First-principles data

TiSi (space group Pnma), interstitial Ti, having pushed one Si off its site / r²SCAN (remark: it's magnetic in only some functionals) / Ω$_{rel}$ (supercell size: 192 sites) 25.4 Å^3 / distance from the point-defect atom to the closest silicon atom 2.35 Å / Bader charge on the Ti point-defect atom 0.80 e / on-site magnetic moment of the Ti point defect, component along the net moment of the supercell 0.46 μB
β-Ga2O3 (space group C2/m), Mg on Ga's site next to interstitial H, in its lowest form at each charge / DD-r²SCAN (remark: not checked against measurements) / defect relaxation volume in charge state +1 at E$_{F}$ = E$_{VBM}$ 5.8 Å^3 / defect relaxation volume in charge state +1 at E$_{F}$ = E$_{CBM}$ 13.0 Å^3
Si, $\mathrm{Rh_{i}}$ center, in its lowest form at each charge / r²SCAN / defect relaxation volume in charge state -1 at E$_{F}$ = E$_{VBM}$ 4.1 Å^3 / defect relaxation volume in charge state -1 at E$_{F}$ = E$_{CBM}$ 7.0 Å^3 / dΔE_f/dε for (001) in-plane biaxial strain (positive in tension), q = -1, ε$_{F}$ = 0 at the VBM -32 meV/% / rate of change of the formation energy with uniaxial-stress tensile strain along [110], q = -1, Fermi energy at the valence band edge, lowest value over orientations -21 meV/% / strain coefficient of the formation energy (tension positive) for uniaxial loading along [110] with free lateral relaxation, most positive over orientations, charge -1, Fermi level at E$_{V}$ -9 meV/%
polar orthorhombic HfO$_{2}$ (space group Pca2$_{1}$), $\mathrm{Sc_{Hf}}$ center, in its lowest form at each charge / HSE (remark: not checked against measurements) / defect relaxation volume in charge state -1 at E$_{F}$ = E$_{VBM}$ 0.8 Å^3 / defect relaxation volume in charge state -1 at E$_{F}$ = E$_{CBM}$ -0.6 Å^3 / dΔE_f/dε for (001) in-plane biaxial strain (positive in tension), q = -1, ε$_{F}$ = 0 at the VBM -5 meV/% / formation energy change per unit tensile strain under [100] uniaxial stress, q = -1, E$_{F}$ at the valence band maximum 21 meV/%
InGaZnO$_{4}$ (space group P2/m), $\mathrm{Hg_{Ga}}$ center, with its cations ordered, in its lowest form at each charge / r²SCAN (remark: not checked against measurements) / defect relaxation volume in charge state -1 at E$_{F}$ = E$_{VBM}$ 12.2 Å^3 / defect relaxation volume in charge state -1 at E$_{F}$ = E$_{CBM}$ 9.1 Å^3 / dΔE_f/dε for (001) in-plane biaxial strain (positive in tension), q = -1, ε$_{F}$ = 0 at the VBM -153 meV/% / formation energy change per unit tensile strain under [100] uniaxial stress, q = -1, E$_{F}$ at the valence band maximum -21 meV/%
diamond (C), $\mathrm{B_{C}}$-$\mathrm{N_{C}}$ complex, in its lowest form at each charge / DD-r²SCAN / V$_{rel}$ (q = 0) 1.1 Å^3 / biaxial strain coefficient of the formation energy, (001) plane, tensile strain positive, charge state q = 0 -57 meV/% / strain derivative of the defect formation energy for uniaxial stress along [110] (tensile strain positive), charge state 0, minimum over defect orientations -30 meV/% / rate of change of the formation energy with uniaxial-stress tensile strain along [110], q = 0, highest value over orientations -26 meV/%
θ-Al$_{2}$O$_{3}$ (space group C2/m), $\mathrm{F_{O}}$-$\mathrm{H_{i}}$ complex, in its lowest form at each charge / HSE (remark: not checked against measurements) / defect relaxation volume in charge state -2 at E$_{F}$ = E$_{VBM}$ 10.9 Å^3 / defect relaxation volume in charge state -2 at E$_{F}$ = E$_{CBM}$ -3.7 Å^3 / dΔE_f/dε for (001) in-plane biaxial strain (positive in tension), q = -2, ε$_{F}$ = 0 at the VBM -190 meV/% / formation energy change per unit tensile strain under [100] uniaxial stress, q = -2, E$_{F}$ at the valence band maximum -67 meV/%
NiSi$_{2}$ (space group Fm$\bar{3}$m), $\mathrm{V_{Ni}}$ center / r²SCAN / Ω$_{rel}$ (supercell size: 96 sites) -5.8 Å^3
Ge, $\mathrm{H_{i}}$-$\mathrm{O_{i}}$ complex, in its lowest form at each charge / DD-r²SCAN / defect relaxation volume in charge state +1 at E$_{F}$ = E$_{VBM}$ 19.5 Å^3 / defect relaxation volume in charge state +1 at E$_{F}$ = E$_{CBM}$ 27.2 Å^3 / lower bound over defect orientations of the formation energy change per unit tensile biaxial strain in the (001) plane, charge +1, Fermi level at VBM -119 meV/% / maximum dE_f/dε over defect orientations for biaxial tensile strain in the (001) plane, q = +1, E$_{F}$ at the VBM -112 meV/% / rate of change of the formation energy with uniaxial-stress tensile strain along [110], q = +1, Fermi energy at the valence band edge, lowest value over orientations -99 meV/% / strain coefficient of the formation energy (tension positive) for uniaxial loading along [110] with free lateral relaxation, most positive over orientations, charge +1, Fermi level at E$_{V}$ -10 meV/%
GaN, $\mathrm{B_{i}}$ center, in the lowest form on its migration path / HSE (remark: a rival form or path lies close; not checked against measurements) / defect relaxation volume in charge state +1 at E$_{F}$ = E$_{VBM}$ 14.0 Å^3 / defect relaxation volume in charge state +1 at E$_{F}$ = E$_{CBM}$ 20.1 Å^3
A-type La$_{2}$O$_{3}$, $\mathrm{V_{O}}$-$\mathrm{H_{i}}$ complex, in its lowest form at each charge / HSE (remark: the spin is unsure; not checked against measurements) / defect relaxation volume in charge state -2 at E$_{F}$ = E$_{VBM}$ 6.4 Å^3 / defect relaxation volume in charge state -2 at E$_{F}$ = E$_{CBM}$ 4.7 Å^3
HfZrO$_{4}$ (space group Pc), $\mathrm{V_{Hf}}$-$\mathrm{V_{O}}$ complex, an ordered alloy, in its lowest form at each charge / HSE (remark: not checked against measurements) / defect relaxation volume in charge state -3 at E$_{F}$ = E$_{VBM}$ 7.2 Å^3 / defect relaxation volume in charge state -3 at E$_{F}$ = E$_{CBM}$ 2.0 Å^3